{"formula": "PuPtH6 (plutonium platinum hydride)", "sg": "R-3m, #166", "xc": "r²SCAN", "1s-projected electron count per H site in the occupied bands": 1.1, "band center ε_1s − E_F of occupied H states [eV]": -6.05}
{"formula": "marshite (copper monoiodide)", "xc": "r2SCAN+rVV10", "3d-projected electron count per Cu site in the occupied bands": 9.9, "copper 3d band centre (filled states only, valence band top at zero) [eV]": -1.86, "5p-projected electron count per I site in the occupied bands": 5.4, "iodine 5p band centre (filled states only, valence band top at zero) [eV]": -4.14}
{"formula": "intermetallic Ni5InGa2", "sg": "I4/mmm, #139", "xc": "r²SCAN", "4s-projected electron count per Ga site in the occupied bands": 1.1, "band center ε_4s − E_F of occupied Ga states [eV]": -7.85, "4p-projected electron count per Ga site in the occupied bands": 2.5, "band center ε_4p − E_F of occupied Ga states [eV]": -4.77}
{"formula": "BiMgNi2O6 (bismuth magnesium nickel oxide)", "sg": "R3, #146", "xc": "r2SCAN+U", "2p-projected electron count per O site in the occupied bands": 5.1, "band center ε_2p − E_F of occupied O states [eV]": -3.25}